DFT results

## MgPdPtCu (Pmmm)
r²SCAN results
per-atom electron population of the occupied Pd(4d) states: 9.5
centroid of the occupied Pd 4d PDOS (E_F = 0): -2.81 eV
per-atom electron population of the occupied Pt(5d) states: 9.3
centroid of the occupied Pt 5d PDOS (E_F = 0): -2.89 eV
per-atom electron population of the occupied Cu(3d) states: 9.8
centroid of the occupied Cu 3d PDOS (E_F = 0): -2.24 eV

## Ti8O2N3 (C2/m)
r²SCAN results
per-atom electron population of the occupied Ti(3d) states: 2.7
centroid of the occupied Ti 3d PDOS (E_F = 0): -2.42 eV
per-atom electron population of the occupied O(2p) states: 4.9
centroid of the occupied O 2p PDOS (E_F = 0): -7.66 eV
per-atom electron population of the occupied N(2p) states: 4.1
centroid of the occupied N 2p PDOS (E_F = 0): -5.69 eV